Calculated properties

formula  symmetry  functional  remark  highest optical phonon frequency at Γ [cm^-1]
SrSnF$_{6}$ (strontium tin fluoride)  Fm$\bar{3}$m  DFT-LDA  without LO-TO splitting  624
Al$_{4}$HgAs$_{4}$S  R3m  MACE-MPA-0 (machine-learned potential)  without LO-TO splitting  410